Computed values

monoclinic HfO2, Mo in an interstitial position (Mo_i), net spin 1 μB at charge +3 and 2 μB at charge +2, in a metastable form at charge +3; DD-r2SCAN (remark: such values missed their lab check); photon energy of vertical emission on electron capture at charge +3, if radiative 2.66 eV; optical ionization energy (vertical) for electron detrapping from charge +2 4.63 eV
alpha-quartz O2Si (P3_221), C in an interstitial position (C_i), net spin 1 μB at charge -1 and 0 μB at charge -2; DD-r2SCAN (remark: such values missed their lab check); photon energy of vertical emission on electron capture at charge -1, if radiative 0.34 eV; optical ionization energy (vertical) for electron detrapping from charge -2 3.18 eV; vertical emission energy for radiative hole capture at charge state -2 7.40 eV; vertical optical ionization energy, hole to the valence band, initial charge state -1 10.24 eV
4H-CSi, Ir in an interstitial position (Ir_i), net spin 1 μB at charge +2 and 0 μB at charge +1, in a metastable form at charge +2; DD-r2SCAN (remark: one charge is never the lowest (negative U); such values missed their lab check); photon energy of vertical emission on electron capture at charge +2, if radiative 2.58 eV; optical ionization energy (vertical) for electron detrapping from charge +1 3.46 eV; vertical optical ionization energy, hole to the valence band, initial charge state +2 0.92 eV
β-N4Si3, N-on-Si antisite (N_Si), net spin 1 μB at charge -4 and 0 μB at charge -5; DD-r2SCAN (remark: one charge is never the lowest (negative U); the same atoms are lower as another defect; an unsure charge correction; such values missed their lab check); photon energy of vertical emission on electron capture at charge -4, if radiative 0.19 eV; optical ionization energy (vertical) for electron detrapping from charge -5 3.19 eV; vertical emission energy for radiative hole capture at charge state -5 3.76 eV; vertical optical ionization energy, hole to the valence band, initial charge state -4 6.76 eV
GaN, N-on-Ga antisite (N_Ga), net spin 0 μB at charge 0 and 1 μB at charge -1, in a metastable form at charge 0; r2SCAN (remark: such energies were too low in their lab check); photon energy of vertical emission on electron capture at charge 0, if radiative 0.08 eV; optical ionization energy (vertical) for electron detrapping from charge -1 1.31 eV; vertical emission energy for radiative hole capture at charge state -1 1.06 eV; vertical optical ionization energy, hole to the valence band, initial charge state 0 2.28 eV
Si, B on a lattice site next to Ni in an interstitial position (B_Si–Ni_i), net spin 1 μB at charge 0 and 0 μB at charge -1; HISS (remark: such values missed their lab check); photon energy of vertical emission on electron capture at charge 0, if radiative 0.33 eV; optical ionization energy (vertical) for electron detrapping from charge -1 0.70 eV; vertical emission energy for radiative hole capture at charge state -1 0.72 eV; vertical optical ionization energy, hole to the valence band, initial charge state 0 1.09 eV
monoclinic O2Zr, Si at the Zr position (Si_Zr), net spin 1 μB at charge +1 and 0 μB at charge 0, in a metastable form at charge 0; HSE06 (remark: it has rearranged away from the named sites; such energies were too low in their lab check); photon energy of vertical emission on electron capture at charge +1, if radiative 2.71 eV
monoclinic Ga2O3, N at the O position (N_O), on the O site with 3 Ga neighbours at a mean 1.91 Å, net spin 1 μB at charge +4 and 0 μB at charge +3; r2SCAN (remark: it has rearranged away from the named sites; the same atoms are lower as another defect; one charge is never the lowest (negative U); the spin is unsure; such energies were too low in their lab check); photon energy of vertical emission on electron capture at charge +4, if radiative 1.25 eV